Calculated properties

aqueous species TeOF4(OH)⁻, octahedral, singlet by B3LYP-D4/C-PCM with 12 explicit outer waters -> mean Te–F bond distance 1.944 angstrom, mean Te–oxo bond distance 1.847 angstrom, average tellurium–hydroxide bond distance 1.916 angstrom, number of hydrogen bonds accepted from the solute by outer-shell water molecules 1, number of H-bonds accepted from outer-shell waters 4
aqueous species TeOF3(OH)2⁻, octahedral, singlet by B3LYP-D4/C-PCM with 12 explicit outer waters -> mean Te–F bond distance 1.963 angstrom, mean Te–oxo bond distance 1.850 angstrom, average tellurium–hydroxide bond distance 1.947 angstrom, number of hydrogen bonds accepted from the solute by outer-shell water molecules 2, number of H-bonds accepted from outer-shell waters 5
[TeO2F2(OH)2]²⁻(aq), octahedral, singlet by B3LYP-D4/C-PCM with 12 explicit outer waters -> mean Te–F bond distance 2.016 angstrom, mean Te–oxo bond distance 1.878 angstrom, average tellurium–hydroxide bond distance 1.985 angstrom, number of hydrogen bonds accepted from the solute by outer-shell water molecules 2, number of H-bonds accepted from outer-shell waters 9